Computed values

crystal & case & theory & remark & result \\
\hline
adlayer of dmpd on Ru(10-11) & 1.59 nm² cell, dmpd: 2,4-dimethylpentadienyl & rev-vdW-DF2 & - & Φ at 0.6 adsorbates per nm² 4.44 eV; Bader net charge per adsorbed species (mean) at 0.6/nm² -0.59 e; Φ at 1.3 adsorbates per nm² 3.89 eV; Bader net charge per adsorbed species (mean) at 1.3/nm² -0.66 e; Φ at 1.9 adsorbates per nm² 3.52 eV; Bader net charge per adsorbed species (mean) at 1.9/nm² -0.72 e \\
Cu(100) slab, initially bare, with Cl surface coverage of 11.8 atoms per square nanometre & surface area of 1.01 nm² per cell & r2SCAN+rVV10 & a rebuilt layer, which a real surface needn't reach; this method missed its lab check on level shifts & work function Φ 5.87 eV; modification-induced work function change, ΔΦ 1.28 eV \\
CO adlayer on the Pt(111) surface & in-plane cell area 1.29 nm² & rev-vdW-DF2 & - & Φ at 13.2 adsorbates per nm² 5.83 eV; Bader net charge per adsorbed species (mean) at 13.2/nm² -0.08 e; Φ at 14.8 adsorbates per nm² 5.75 eV; Bader net charge per adsorbed species (mean) at 14.8/nm² -0.08 e \\